DFT results

formula; space group; case; method; remark; result
NbGa₃ intermetallic; No. 139; under 15 GPa pressure; r²SCAN; -; density of states within about 0.2 eV of the Fermi level 0.124 states/eV per atom
Cd2SSe; Pmmn; at 1.5 GPa; rVV10; doubtful; density of states within about 0.2 eV of the Fermi level 0.113 states/eV per atom
silver gallium oxide AgGaO₂; No. 123; -; rev-vdW-DF2; -; "density of states within about 0.2 eV of the Fermi level 0.480 states/eV per atom; mean Fermi velocity 1.582 10⁵ m/s"
B2 RuAl; Pm-3m; -1% uniaxial strain along [111]; GGA-PBE; -; "density of states within about 0.2 eV of the Fermi level 0.807 states/eV per atom; mean Fermi velocity 5.479 10⁵ m/s; energy relative to the unstrained cell 1.407 meV/atom; uniaxial stress, positive in tension -3.286 GPa"
LiAg2P; Fm-3m; -; GGA-PBEsol; -; density of states within about 0.2 eV of the Fermi level 0.124 states/eV per atom
NaAgSn intermetallic; No. 194; -; RPBE; -; density of states within about 0.2 eV of the Fermi level 0.391 states/eV per atom
rutile-type WO₂; -; -; r²SCAN; -; density of states within about 0.2 eV of the Fermi level 0.290 states/eV per atom
Ga₂SbBr; No. 166; same cell size and shape as Ga₂SbCl; GGA-PBE; -; "density of states within about 0.2 eV of the Fermi level 0.506 states/eV per atom; mean Fermi velocity 6.036 10⁵ m/s"
lanthanum yttrium titanium oxide LaYTi₂O₆; No. 123; -; TPSS; -; density of states within about 0.2 eV of the Fermi level 0.406 states/eV per atom
NbWSSe3; P3m1; -1% biaxial strain in the (0001) plane; GFN1-xTB (tight binding); -; "density of states within about 0.2 eV of the Fermi level 0.797 states/eV per atom; energy relative to the unstrained cell 1.640 meV/atom; mean in-plane stress, positive in tension -1.484 GPa"
Pd3Au3Sn2; Pmm2; -2.4% biaxial strain in the (001) plane; DFT-LDA; -; density of states within about 0.2 eV of the Fermi level 0.431 states/eV per atom
AgAl₃ intermetallic; No. 12; -; WC; doubtful: the k-mesh, or the interpolation on it, may be too coarse; density of states within about 0.2 eV of the Fermi level 0.324 states/eV per atom
tantalum vanadium niobium sulfide TaVNb₂S₈; -; 2D sheet, biaxial strain ε∥ = +1.2%; GGA-PBE; -; "density of states within about 0.2 eV of the Fermi level 0.558 states/eV per atom; largest spin moment on one atom 1.361 μB; energy relative to the unstrained cell 2.400 meV/atom; mean in-plane stress, positive in tension 1.076 N/m"
GeSi₃C₃Sn; No. 6; under 10 GPa pressure; r²SCAN; -; density of states within about 0.2 eV of the Fermi level 0.090 states/eV per atom
In3Al2AsSb4; R3m; -; BLYP; doubtful; density of states within about 0.2 eV of the Fermi level 0.031 states/eV per atom
MoPt2-type VPt₂; No. 71; -; LAK; -; "density of states within about 0.2 eV of the Fermi level 0.630 states/eV per atom; mean Fermi velocity 5.049 10⁵ m/s"
scandium cadmium vanadium oxide ScCd₂VO₆; No. 123; -; GGA-PBEsol; doubtful; density of states within about 0.2 eV of the Fermi level 0.052 states/eV per atom
ScTe₂Sb₃Se; No. 160; (101̄0) biaxial strain, ε = -1%; GGA-PBE; doubtful; density of states within about 0.2 eV of the Fermi level 0.163 states/eV per atom
GaAlNAs; No. 160; same cell size and shape as GaAlNSb; rev-vdW-DF2; -; density of states within about 0.2 eV of the Fermi level 0.260 states/eV per atom
Al₂Cu intermetallic; No. 164; (112̄0) biaxial strain, ε = +4.5%; GGA-PBE; -; "density of states within about 0.2 eV of the Fermi level 0.269 states/eV per atom; mean Fermi velocity 10.37 10⁵ m/s; energy relative to the unstrained cell 30.80 meV/atom; mean in-plane stress, positive in tension 6.778 GPa"
IrPtNi2Si4; Pm; +2% biaxial strain in the (100) plane; GGA-PBE; -; "density of states within about 0.2 eV of the Fermi level 0.315 states/eV per atom; energy relative to the unstrained cell 9.206 meV/atom; mean in-plane stress, positive in tension 5.149 GPa"
Nb₂CN; No. 156; under uniaxial strain of +1.2% in the [11̄00] direction; GGA-PBEsol; -; "density of states within about 0.2 eV of the Fermi level 0.689 states/eV per atom; mean Fermi velocity 3.694 10⁵ m/s; energy relative to the unstrained cell 0.280 meV/atom; uniaxial stress, positive in tension 0.604 GPa"
Pt₂AgCu₅ intermetallic; No. 65; -; GGA-PBE; -; density of states within about 0.2 eV of the Fermi level 0.367 states/eV per atom
Ti2InN; P63/mmc; -; rSCAN; -; density of states within about 0.2 eV of the Fermi level 0.538 states/eV per atom
sodium strontium tantalum oxide NaSrTa₂O₆; No. 65; under biaxial strain of +2% in the (001) plane, other dimensions fixed; GGA-PBEsol; doubtful; "density of states within about 0.2 eV of the Fermi level 0.171 states/eV per atom; energy relative to the unstrained cell 11.22 meV/atom; mean in-plane stress, positive in tension 7.567 GPa"
Pd₄GeSi; No. 187; -; r²SCAN; -; density of states within about 0.2 eV of the Fermi level 0.438 states/eV per atom
zinc-blende GaBi; -; -; PBEsol+D3; -; "density of states within about 0.2 eV of the Fermi level 0.088 states/eV per atom; shear modulus (Hill average) 21.99 GPa; Young's modulus (Hill average) 56.90 GPa; elastic constant C11 65.21 GPa; elastic constant C12 36.41 GPa; elastic constant C44 29.21 GPa"
BaSnO₂S; No. 123; -; PBE+D3; doubtful; density of states within about 0.2 eV of the Fermi level 0.145 states/eV per atom
YHfRu₂ intermetallic; No. 123; (001) biaxial strain, ε = -3.6%; PW91; -; "density of states within about 0.2 eV of the Fermi level 0.420 states/eV per atom; mean Fermi velocity 6.617 10⁵ m/s"
HfMoS₂Te₂; No. 156; under biaxial strain of +1.6% in the (0001) plane, other dimensions fixed; SCAN; -; density of states within about 0.2 eV of the Fermi level 0.298 states/eV per atom
MoCo₂Al intermetallic; No. 225; -; r2SCAN+rVV10; -; "density of states within about 0.2 eV of the Fermi level 0.562 states/eV per atom; mean Fermi velocity 3.083 10⁵ m/s; spin polarisation near the Fermi level 93.56 %; largest spin moment on one atom 1.350 μB"
Hf₃Zr₂C₄N; No. 160; -; vdW-DF; -; density of states within about 0.2 eV of the Fermi level 0.157 states/eV per atom